First-principles data

Task: estimate the optB88-vdW result for Li_Mg (13-fold site) in Mg-Cu-In compound Mg4CuIn (space group C2/c) (1 out of 16).
Answer: average DOS within approximately ±0.4 eV of the Fermi level 0.360 states/eV per atom

Q: What does PBEsol+DMFT give for v_Ca^0 in calcium vanadium oxide (Ca2VO3) (space group Immm) (36-atom simulation cell)?
A: The largest long-lived d-shell local moment in the paramagnetic state is 2.941 μB and the maximum short-time (τ = 0) d-shell moment is 3.011 μB.

Task: estimate the MEAM (force field) result for the V-Co compound V5Co8 (space group R-3m).
Answer: Voigt–Reuss–Hill shear modulus 75.65 GPa, Young's modulus (Voigt–Reuss–Hill average) 197.6 GPa, single-crystal elastic constant C11 292.4 GPa, single-crystal elastic constant C12 137.4 GPa, single-crystal elastic constant C13 109.9 GPa and single-crystal elastic constant C33 242.7 GPa

Q: What does GGA-PBEsol give for a (0001)-oriented film of V (vanadium metal) (~11 Å thick, outermost V replaced by Mn)?
A: The electron work function is 4.49 eV.

Task: estimate the r²SCAN result for vanadium titanium tantalum carbide (VTiTaC3) (space group P3m1).
Answer: average DOS within approximately ±0.4 eV of the Fermi level 0.340 states/eV per atom

Task: estimate the LDA (VWN) result for ordered PbS0.2Se0.8 (space group I4/m) (remark: doubtful: the gap is so narrow that the bands may be inverted).
Answer: directionally averaged hole effective mass (harmonic mean) 0.112 m_0

Task: estimate the rev-vdW-DF2 result for a (010)-oriented PtGeTe surface (space group Pca2_1) (slab thickness = 12.6 Å).
Answer: surface energy per unit area 0.74 J m⁻²

Q: What does AM05 give for a neutral Te vacancy (next to 1 Ca, 3 Pb and 2 Sr) in SrCaPb2Te4 (space group P2/m) (32-atom cell, from the pure elements) (remark: doubtful: it includes the strain energy of another functional's geometry)?
A: The E_form is 2.80 eV.

Task: estimate the r²SCAN result for a (10-10)-oriented Zr6CO2 surface (space group P-31m) (slab thickness = 14.6 Å).
Answer: surface energy per unit area 1.66 J m⁻²

Task: estimate the r²SCAN result for the Y-Cu-Al-Ga compound Y2Cu8AlGa3 (space group P-4m2).
Answer: cell volume per atom 14.7 Å³/atom

Q: What does HSE give for barium strontium tin telluride (BaSrSnTe3) (space group C2)?
A: The calculated band gap E_g is 2.07 eV.

Task: estimate the DFT-LDA result for calcium titanium iridium germanide (CaTiIr2Ge) (space group I-4m2).
Answer: average DOS within approximately ±0.2 eV of the Fermi level 0.704 states/eV per atom

Q: What does SevenNet-0 (machine-learned potential) give for the (100) face of tantalum vanadium oxide (TaVO5) (space group P4/n) (slab thickness = 13.6 Å)?
A: The surface energy per unit area is 0.62 J m⁻².

Q: What does r²SCAN give for Sc_Ta (next to 4 Nb and 4 Ta) in ordered Ta0.6Nb0.4 (space group I4/mmm) (1 out of 15)?
A: The average DOS within approximately ±0.4 eV of the Fermi level is 1.319 states/eV per atom.

Q: What does WC give for the (10-10) face of cobalt tin fluoride (CoSnF6) (space group R-3) (slab thickness = 6.0 Å)?
A: The largest atomic spin magnetic moment is 2.727 μB.

Q: What does r²SCAN+D3(BJ) give for Sr_Mg in magnesium vanadium iodide (MgVI4) (space group R-3m) (1 out of 4)?
A: The total spin magnetic moment of the cell is 12 μB and the largest atomic spin magnetic moment is 2.837 μB.

Task: estimate the r²SCAN+SOC result for La_Ga^0 (next to 7 Ga, 1 La and 6 Zn) in La-Zn-Ga compound LaZn5Ga7 (space group C2) (26-atom simulation cell).
Answer: average DOS within approximately ±0.4 eV of the Fermi level 0.362 states/eV per atom

Task: estimate the MACE-MPA-0 (machine-learned potential) result for SrCa2Zn3 (space group P4/mmm).
Answer: min. optical phonon freq. at Γ (imag. as negative) 60.36 cm^-1

Task: estimate the r²SCAN result for the Ba-Mg compound BaMg (space group Pmma).
Answer: Debye characteristic temperature from elastic data 171.0 K

Task: estimate the N12 result for As_S (next to 3 Zr) in a sheet of ordered Hf0.25Zr0.75S2 (1 out of 24).
Answer: electron work function 6.04 eV

Task: estimate the r²SCAN+SOC result for the In-Al compound In5Al (space group Cmmm).
Answer: calculated band gap E_g 0.00 eV

Task: estimate the N12 result for Cd_Pd (15-fold site) in Ca-Pd compound CaPd12 (space group P6/mmm) (with 8.33% cadmium) (remark: doubtful).
Answer: average DOS within approximately ±0.4 eV of the Fermi level 1.274 states/eV per atom

Q: What does HSE give for a (11-20) film of SrNiSi2 (about 10 Å thick (on the ordered crystal's own axes), with Ir for the outermost Ni)?
A: The electron work function is 3.43 eV.

Task: estimate the optB88-vdW result for the (110) face of Rh-Au-Ga compound RhAuGa3 (space group C2/m) (slab thickness = 8.7 Å).
Answer: calculated band gap E_g 0.00 eV

Task: estimate the vdW-DF-cx result for Zr5HfS2Se10 (space group P1) (remark: doubtful: it includes the strain energy of another functional's geometry).
Answer: enthalpy of mixing ΔH_mix from the P31m end members Zr3SSe5 and Hf3SSe5 -0.166 meV/atom

Q: What does rSCAN give for a two-dimensional (2D) nanosheet of ZnSnSSe (space group R3m) (2-layer-thick film)?
A: The directionally averaged hole effective mass (harmonic mean) is 1.993 m_0.

Q: What does HSE give for the (11-20) face of strontium calcium copper arsenide (SrCaCu2As2) (space group P-3m1) (slab thickness = 8.3 Å)?
A: The ionization energy is 3.86 eV.

Q: What does HSE give for the (010) face of Pd-Zn compound PdZn5 (space group Amm2) (slab thickness = 5.6 Å)?
A: The electron work function is 4.31 eV.

Task: estimate the r²SCAN result for the (11-20) face of Ba-Sr-Cu compound BaSr2Cu (space group R-3m) (slab thickness = 8.7 Å).
Answer: average nearest-neighbor distance 3.376 Å, film thickness measured between the outermost atomic centers 7.048 Å and shortest nearest-neighbor distance 3.020 Å

Task: estimate the GGA-PBEsol result for CoGe (space group Pnma).
Answer: heat of formation -0.28 eV/atom

Q: What does HSE give for Li2BaSrBi2 (space group C2/m)?
A: The lattice constant a is 8.569 Å, the b lattice parameter is 4.950 Å, the c lattice constant is 8.843 Å, the calculated density is 5.816 g/cm3, the average nearest-neighbor distance is 3.097 Å and the mean separation ⟨d⟩ between strontium and its 12 closest neighbors is 3.495 Å.

Q: What does GGA-PBEsol give for the (100) face of Pd-Au-In compound Pd2AuIn2 (space group P4/mbm) (slab thickness = 11.1 Å)?
A: The surface energy per unit area is 1.36 J m⁻².